Simulation summary

DFT-r2SCAN predicts that ordered InP0.8As0.2 (R3m) has an E_form of -0.37 eV per atom.
DFT-PBE predicts that In2Ga4As5Sb (P3m1) has an E_form of -0.25 eV per atom.
PET-MAD-S 1.6 (machine-learned potential) predicts that ordered In0.8Ga0.2Sb (R3m) has an E_form of -0.23 eV per atom.
DFT-PBE predicts that NbWS2Se2 (P3m1) (remark: doubtful: it includes the strain energy of another functional's geometry) has an E_form of -0.78 eV per atom.